formula	space group	system	theory	remark	result	experimental value
bismuth oxyselenide	I4/mmm	-	DFT-r2SCAN	-	rms thermal displacement of Bi atoms parallel to c at 298 K 0.094 Å; rms vibrational amplitude of bismuth in a direction perpendicular to c at 298 K 0.114 Å; rms thermal displacement of O atoms parallel to c at 298 K 0.093 Å; rms vibrational amplitude of oxygen in a direction perpendicular to c at 298 K 0.087 Å; rms thermal displacement of Se atoms parallel to c at 298 K 0.146 Å; rms vibrational amplitude of selenium in a direction perpendicular to c at 298 K 0.116 Å	-
tungsten semicarbide	P-31m	at 300 K	DFT-r2SCAN	metallic, and in good metals electrons carry most of the heat; the lattice part leaves out scattering by electrons, so may be too high	κe (Wiedemann–Franz, 300 K) 16 W/m-K; lattice component of thermal conductivity (κl) 13 W/m-K; lattice thermal conductivity κ_pure of isotopically pure material 14 W/m-K; lattice thermal conductivity including grain-boundary scattering (100 nm grains) 8.4 W/m-K; lattice thermal diffusivity 5.0 mm²/s; ρc_v 2.63 MJ/(m³ K); heat-capacity-weighted relative anharmonic linewidth (% of phonon frequency) 0.30	W2C (phase not stated): thermal conductivity 29 W/(m K) (298 K)